Calculated properties

- Ta3S2 (I4/mmm): HSE12s density of states N(E) averaged over approximately E_F ± 0.4 eV 0.399 states/eV per atom
- PaRu2In (I4/mmm, No. 139), ε_biaxial = -0.8%, strain plane (001): DFT-LDA (remark: doubtful: the average over energy may be far from the value at the Fermi level itself, and can even change the other way) density of states N(E) averaged over approximately E_F ± 0.4 eV 1.008 states/eV per atom
- AuCuIn (I4mm, No. 107): DFT-LDA density of states N(E) averaged over approximately E_F ± 0.4 eV 0.301 states/eV per atom
- RhPt4 (R-3m, No. 166), substitutional Pd on the Pt site (Pd_Pt) (next to 12 Pt), 1 out of 28: GGA-PBEsol density of states N(E) averaged over approximately E_F ± 0.4 eV 1.532 states/eV per atom
- ScZr2Zn3 (P4/mmm, No. 123), neutral missing Zn atom (v_Zn) (next to 4 Sc and 4 Zr), 24-atom simulation cell: GGA-PBEsol density of states N(E) averaged over approximately E_F ± 0.4 eV 0.847 states/eV per atom
- Zr2Co3Al (P63/mmc, No. 194): HSE06 hybrid DFT (remark: doubtful: the average over energy may be far from the value at the Fermi level itself, and can even change the other way) density of states N(E) averaged over approximately E_F ± 0.4 eV 0.518 states/eV per atom
- NbFeNiGa (F-43m), neutral Ga vacancy, 32-atom cell: r2SCAN meta-GGA density of states N(E) averaged over approximately E_F ± 0.4 eV 0.570 states/eV per atom, spin polarisation near the Fermi level 8.70 %, net spin magnetisation per cell 13.11 μ_B, largest atomic spin magnetic moment 1.567 μ_B
- TaW3S2Se6 (P-6m2, No. 187), substitutional Sb on the Se site (Sb_Se) (site 1 of 3), 1 out of 18: HSE06+D3(BJ) density of states N(E) averaged over approximately E_F ± 0.4 eV 0.132 states/eV per atom